DFT results

Pb4SSe3 (I4/mmm) was studied in SCAN (remark: doubtful: it includes the strain energy of another functional's geometry), where its total-energy difference E − E(ordered P4/mmm) equals 0.002 meV per atom.
Within r2SCAN, tetragonal ordered Zr0.25Ti0.75N (I4/mmm) (remark: doubtful: it includes the strain energy of another functional's geometry) is found to have a total-energy difference E − E(ordered P4/mmm) of 5.995 meV per atom.
rhombohedral NbZrN2 (R-3m) was studied in optB86b-vdW (remark: doubtful: it includes the strain energy of another functional's geometry), where its total-energy difference E − E(ordered P4/mmm) equals -24.23 meV per atom.
tetragonal ordered PbS0.75Se0.25 (I4/mmm) was studied in HSE06 (remark: doubtful: it includes the strain energy of another functional's geometry), where its total-energy difference E − E(ordered P4/mmm) equals 0.445 meV per atom.